Computed values

CaInCrS4 (space group Imma) / DFT (r2SCAN) / formation energy per atom: -1.2 eV per atom
RbSnBr3 (space group Pnma) / r2SCAN+rVV10 / ρ_calc: 4.42 g cm⁻³ / formation energy ΔEcp relative to the most competing phases: 5 meV atom⁻¹ / atomisation energy per atom: 3.08 eV per atom
NiPt3O6 (space group Cmmm), (021) surface / r2SCAN+U / H adsorption energy at an anion site: -1.32 eV
Ca2Ni3Ge2 (space group Pmma) / DFT (r2SCAN) / shear modulus G: 43 GPa / E-modulus: 110 GPa
Zr8N7 (space group C2/m), interstitial N / DFT (r2SCAN) / binding energy (BE) of one additional N atom: 3.37 eV / lattice volume expansion due to a single nitrogen interstitial: -0.4 Å^3 / difference in total cell magnetic moment (with minus without one interstitial N atom): 0.00 μ_B
Sr2AlSbO6 (space group Fm-3m), (210) surface / DFT (r2SCAN) / surface energy γ: 1.5 J/m²
(211)-oriented Ce2Y2O7 surface (space group Fd-3m) / DFT (r2SCAN) (remark: may be polar) / surface energy γ: 0.8 J/m²
Os2B3 (space group P63/mmc) / phonons alone in r2SCAN, at 300 K / electron mean free path λ at room temperature (r2SCAN): 17.7 nm
Sc3GeN2 (space group P63/mmc), (10-10) surface / r2SCAN+rVV10 / surface energy γ: 1.6 J/m²
Ir2BeGa (space group Fm-3m), interstitial Ni / DFT (r2SCAN) / difference in total cell magnetic moment (with minus without one interstitial Ni atom): 0.89 μ_B
Nd5Ir3 (space group P4/ncc) / DFT (r2SCAN) (remark: 4f moments left out) / magnetic moment: 0.0 μB/atom
BaLaCuS3 (space group Pnma) / DFT (r2SCAN) / magnetic moment: 0.0 μB/atom
Nd3Ir (space group Pnma) / r2SCAN+rVV10 / ρ_calc: 8.87 g cm⁻³ / formation energy ΔEcp relative to the most competing phases: 2 meV atom⁻¹ / DOS at the Fermi level: 0.98 per eV per atom
Co14Ni (space group P42/mnm), interstitial Cl / DFT (r2SCAN) / binding energy (BE) of one additional Cl atom: -3.57 eV / lattice volume expansion due to a single chlorine interstitial: 18.8 Å^3 / difference in total cell magnetic moment (with minus without one interstitial Cl atom): -0.42 μ_B
Li12Fe3Ge(HPO4)4(PO4)4 (space group P-1) / r2SCAN+U / ρ_calc: 3.11 g cm⁻³ / formation energy ΔEcp relative to the most competing phases: 52 meV atom⁻¹
(11-23)-oriented Ti6N surface (space group R-3) / DFT (r2SCAN) / work function Φ: 4.0 eV